- Sr2Rh3CuGa4 in P-4m2: r2SCAN meta-GGA optical reflectivity R at 450 nm 55 %, optical reflectivity R at 550 nm 57 %, optical reflectivity R at 633 nm 61 %, optical reflectivity R at 650 nm 62 %
- Ge2Te3 in R-3m: r2SCAN+rVV10 optical reflectivity R at 450 nm 55 %, optical reflectivity R at 550 nm 41 %, optical reflectivity R at 633 nm 43 %, optical reflectivity R at 650 nm 43 %
- Co3AuSi6 in R-3m: r2SCAN meta-GGA optical reflectivity R at 450 nm 38 %, optical reflectivity R at 550 nm 42 %, optical reflectivity R at 633 nm 46 %, optical reflectivity R at 650 nm 48 %
- Mg4RhAu3 in P4/mmm: r2SCAN meta-GGA optical reflectivity R at 450 nm 75 %, optical reflectivity R at 550 nm 76 %, optical reflectivity R at 633 nm 79 %, optical reflectivity R at 650 nm 81 %
- Ca5Ag2Si2 in Cmce: r2SCAN meta-GGA optical reflectivity R at 450 nm 55 %, optical reflectivity R at 550 nm 38 %, optical reflectivity R at 633 nm 43 %, optical reflectivity R at 650 nm 44 %
- Tm3Ru2Ge3 in Cmcm: r2SCAN meta-GGA optical reflectivity R at 450 nm 43 %, optical reflectivity R at 550 nm 43 %, optical reflectivity R at 633 nm 45 %, optical reflectivity R at 650 nm 46 %
- AuSn2GeTe4 in P2/m: r2SCAN+rVV10 optical reflectivity R at 450 nm 72 %, optical reflectivity R at 550 nm 69 %, optical reflectivity R at 633 nm 68 %, optical reflectivity R at 650 nm 68 %
- V3Cr2Rh in P4/mmm: r2SCAN meta-GGA optical reflectivity R at 450 nm 59 %, optical reflectivity R at 550 nm 58 %, optical reflectivity R at 633 nm 58 %, optical reflectivity R at 650 nm 57 %